Computed values

[r2SCAN+rVV10] pseudomorphic Al/Nb(100), 2 atomic layers: electronic work function (EWF) = 4.54 eV, nearest-neighbour distance between first-layer atoms and substrate Nb atoms = 2.78 Å, net Bader charge per atom of the first layer = 0.03 e, abs(ms) per atom in the topmost layer, Hirshfeld partitioning = 0.00 Bohr magnetons
[r2SCAN+rVV10] (110) face of molybdenum with a half monolayer of atomic oxygen adsorbed in threefold hollow positions (2×1 periodicity), inhibitor layer of butanethiol (bound by BuSH → C4H9S* + ½ H2), inhibitor coverage 0.6 nm⁻² (molecules), 1.82 nm² cell: vacuum level relative to the Fermi level, E_vac − EF = 4.67 eV